First-principles data

Ca6Ni5O15 [P2_1]; r2SCAN+U; electron effective mass at 21° from the normal to the bc plane 8.6 m₀; b-axis electron effective mass 14 m₀; electron effective mass at 21° from the c axis 16 m₀
SrMg2GeSi [I4mm]; r2SCAN; reflectance at 450 nm 46 %; reflectance at 550 nm 51 %; reflectance at 633 nm 49 %; reflectance at 650 nm 48 %
Yb7Au3 [P6_3mc]; r2SCAN; 5d-projected local density of states at the Fermi level per eV per ytterbium atom 0.56; 4f-projected local density of states at the Fermi level per eV per ytterbium atom 0.44; 5d-projected local density of states at the Fermi level per eV per gold atom 0.053
Sr3Pd7Si2 [R-3m]; r2SCAN; L* value 79; a* coordinate in CIELAB color space 0.00; b* coordinate in CIELAB colour space 9; C*ab 9